Calculated properties

* SrAg2Al (R-3m): r2SCAN density 5.556 g/cm³, mean distance to the nearest neighbour 2.825 Å, lattice constant a 4.583 Å, lattice constant c 16.28 Å, mean distance from the Ag site to its 6 nearest neighbours 2.763 Å
* CdMgSrN2 (No. 107): r2SCAN density 4.827 g/cm³, mean distance to the nearest neighbour 2.138 Å, lattice constant a 3.618 Å, lattice constant c 13.27 Å, mean distance from the Cd site to its 2 nearest neighbours 2.048 Å
* ZrTaAlC (P-3m1): r2SCAN density 8.209 g/cm³, mean distance to the nearest neighbour 2.394 Å, lattice constant a 3.198 Å, lattice constant c 14.21 Å, shortest distance from Al to another atom 2.884 Å
* CuPtLa2C (No. 123): r2SCAN density 8.194 g/cm³, mean distance to the nearest neighbour 2.507 Å, lattice constant a 5.362 Å, lattice constant c 3.866 Å, mean distance from the Pt site to its 2 nearest neighbours 1.933 Å
* Ca4PBiBrCl (No. 10): HSE06 density 3.587 g/cm³, mean distance to the nearest neighbour 2.971 Å, lattice constant a 7.562 Å, lattice constant b 4.380 Å, lattice constant c 7.757 Å, β of the conventional cell 111.7 °
* SnAgAuBaGe (No. 5): PBEsol density 8.785 g/cm³, mean distance to the nearest neighbour 2.838 Å, mean distance from Ge to its 5 nearest neighbours 2.665 Å, mean distance from Sn to its 5 nearest neighbours 2.771 Å
* Ga2In5P7 (No. 119): r2SCAN density 4.577 g/cm³, mean distance to the nearest neighbour 2.483 Å, lattice constant a 4.077 Å, lattice constant c 40.62 Å, mean distance from the P site to its 4 nearest neighbours 2.503 Å
* Al4CuIr2Pt (No. 99): r2SCAN density 11.53 g/cm³, mean distance to the nearest neighbour 2.590 Å, lattice constant a 3.004 Å, lattice constant c 11.99 Å, mean distance from the Pt site to its 14 nearest neighbours 2.794 Å